DFT results

| compound | space group | system | method | remark | result |
|---|---|---|---|---|---|
| Ag3Al4 | R-3m | (10-11) surface, 7.6 Å film | v2-sregTM | - | density of states within about 0.2 eV of the Fermi level 0.371 states/eV per atom |
| tetragonal Na2SrCoO4(100) surface | I-4, No. 82 | thickness t = 8.5 Å | HISS | - | computed band gap 2.87 eV |
| Mg7In | C2/m | neutral In vacancy, 32-atom cell | HSE06 | - | density of states within about 0.4 eV of the Fermi level 0.377 states/eV per atom |
| Mg2CdZnO4 | Cm | (010) surface, 8.3 Å film | r2SCAN | - | electron affinity 3.68 eV |
| monoclinic MgLa2PtO6 | P21/c, No. 14 | - | r2SCAN | - | volume 12.5 Å³/atom |
| corundum-type Mg4Nb2O9 | - | - | r2SCAN | doubtful | hole mass (harmonic mean over directions) 1.342 m_e |
| tetragonal Li4Ti4Pt4Al3Ga | I4mm, No. 107 | - | PET-OMAD-S (machine-learned potential) | - | energy of formation -0.51 eV/atom |
| trigonal KBiS2(11-20) surface | P-3m1, No. 164 | thickness t = 8.1 Å | PBEsol | - | surface energy 0.38 J/m2 |
| tetragonal LaCr2Si2C | P4/mmm, No. 123 | Mo_Cr center, on 1 of 8 sublattice sites | r2SCAN | - | density of states within about 0.4 eV of the Fermi level 0.520 states/eV per atom; spin polarisation near the Fermi level -3.61 %; net spin moment of the cell 9.16 μB; largest spin moment on one atom 1.627 μB |
| orthorhombic ZrAuAl2(100) surface | Cmcm, No. 63 | thickness t = 10.2 Å | LDA | - | computed band gap 0.00 eV |
| monoclinic MgZnPbSnTe4 | P2/m, No. 10 | - | PBEsol | - | computed band gap 0.00 eV |
| HfTa2MoC4 | C2/m | (010) surface, 6.3 Å film | r2SCAN+SOC | doubtful: it includes the strain energy of another functional's geometry | surface energy 3.24 J/m2 |
| AuAlClBr3 | - | I_Br center (site 2 of 3) in a sheet, on 1 of 18 sublattice sites | HSE06 | doubtful | electron affinity 3.04 eV |
| CoPt2Al4 | C2/m | - | HISS | - | computed band gap 0.00 eV |
| In2TeSe | R-3m | (11-20) surface, 8.5 Å film | PBEsol | - | computed band gap 0.00 eV |
| orthorhombic KNaPdS2 | Cmc21, No. 36 | - | PBEsol | - | shear modulus (Hill average) 19.07 GPa; Young's modulus (Hill average) 49.13 GPa; Poisson's ratio (Hill average) 0.288; longitudinal speed of sound in a polycrystal 4.260 km/s; transverse speed of sound in a polycrystal 2.325 km/s |
| tetragonal La2Ir4GaAs3 | P-4m2, No. 115 | neutral Ir_La center, 30-atom supercell, elemental reference states | PET-MAD-S 1.6 (machine-learned potential) | - | defect formation energy 5.29 eV |
| rhombohedral Pd5Sn | R32, No. 155 | - | SevenNet-l3i5 (machine-learned potential) | - | bulk modulus 159 GPa |
| orthorhombic ZrMo2B4 | Immm, No. 71 | - | SevenNet-0 (machine-learned potential) | - | energy of formation -0.76 eV/atom |
| trigonal Fe2Co3Ge | P-3m1, No. 164 | - | r2SCAN | - | density of states within about 0.4 eV of the Fermi level 0.285 states/eV per atom; spin polarisation near the Fermi level -8.46 %; largest spin moment on one atom 3.178 μB |
| Ba2ZnO2Cl2 | C2/m | neutral Zn vacancy, 28-atom cell, from the pure elements | MACE-MPA-0 (machine-learned potential) | - | defect formation energy 3.36 eV |
| monoclinic Ba2Ca2Au4BiSb3 | Cm, No. 8 | - | PBEsol | - | volume 27.2 Å³/atom |
| NiAl2O4 | I41/amd | Be substituting for Al, 1 in 8 | PBEsol | - | lattice constant a 5.670 Å; lattice constant c 7.997 Å; mean distance from the doped site to its 6 nearest neighbours 1.879 Å; change in volume per atom -2.123 % |
| rhombohedral Sr12Ag3Pt | R-3, No. 148 | - | MACE-MPA-0 (machine-learned potential) | - | shear modulus (Hill average) 7.88 GPa; Young's modulus (Hill average) 20.21 GPa; highest zone-centre vibration of the computed cell 124.3 cm⁻¹; energy of mixing from Sr3Pt and Sr3Ag in the R-3c structure -4.123 meV/atom; Poisson's ratio (Hill average) 0.282; longitudinal speed of sound in a polycrystal 2.706 km/s |